Computed values

We ran HSE06 hybrid DFT on the Ag2Al (010) surface in Cm (slab thickness = 4.4 Å) and found that its electronic DOS in a window of about ±0.2 eV centered on the Fermi energy is 0.335 states/eV per atom.

When Hf3PdNi2Al3 in P-62m is calculated with r2SCAN meta-GGA, the unit-cell edge length a is 6.942 Å and the unit cell dimension c is 3.473 Å.